crystal, system, method, remark, isotropic ¹⁹F hyperfine coupling constant [MHz], anisotropic ¹⁹F hyperfine constant b (A∥ = a + 2b) [MHz]
theta-Al2O3, "F-N pair (F(O)–N(O)), charge +1, spin 1/2, on the O site with 3 Al at a mean 1.83 Å and the O site with 3 Al at a mean 1.79 Å, about C1 symmetry, nucleus: F with 2 Al at 1.80 to 2.09 Å, part of the defect, 2.79 Å from the atom with the most spin", r2SCAN on HSE06 geometries, in a test radical the isotropic part was over 25% off the all-electron value, 5.83, 7.86